Simulation summary

According to HSE, the (110) facet of tetragonal Ni3CuAl2 (P4/mmm, no. 123) (8.2 Å thick layer) has an E_vac − EF of 4.74 eV.

According to r2SCAN+D3(BJ), orthorhombic WTiMo2S8 (Pmm2, no. 25) has a density of states N(E) averaged over approximately EF ± 0.4 eV of 0.273 states/eV per atom.

According to GGA-PBEsol, a (11-20) slab of Ba5Sr2 (~10 Å slab cut parallel to {110} of the cubic parent structure, with K occupying the outermost Ba sites) has an average nearest-neighbor distance ⟨dNN⟩ of 4.073 Å, a thickness between the outermost atoms of 7.536 Å and a dNN between a substituted site and the rest of the film of 4.204 Å.

According to GGA-PBEsol, orthorhombic NbVMoAl (Ama2, no. 40) has a cell volume per atom of 15.1 Å³/atom.

According to r2SCAN+SOC, V_{Pt}× in tetragonal Ca2PtAuN (P4/mmm, no. 123) (pure-element reservoirs, 30-atom supercell) has a formation energy of 1.98 eV.

At the BEEF-vdW level, the (010) surface of Mo2P3As (Cm) (9.4 Å film) shows an E_vac − EF of 4.58 eV.

According to SevenNet-0 (machine-learned potential), tetragonal Pt2Ag3 (I4/mmm, no. 139) has a formation energy per atom of 0.02 eV per atom.

According to SCAN, monoclinic Ca2LaInSe2S2 (P2/m, no. 10) has a formation energy per atom of -1.90 eV per atom.